Simulation summary

tetragonal Li₂SrSnS₄ in I-42m
functional: r2SCAN meta-GGA
static relative permittivity: 10

monoclinic Ca₂AlTaO₆ in P2₁/c
functional: r2SCAN meta-GGA
static relative permittivity: 21
observed: Ca(Al0.5Ta0.5)O3 (alloy, perovskite, P21/c): static permittivity = 20 (ceramic, microwave frequency)

orthorhombic Cu₄Ge₃SiO₁₂ in Pmm2
functional: r2SCAN+rVV10 and HSE06
static relative permittivity: 6

monoclinic Cu₂CoSiO₅ in C2/m
functional: r2SCAN+U and HSE06
static relative permittivity: 8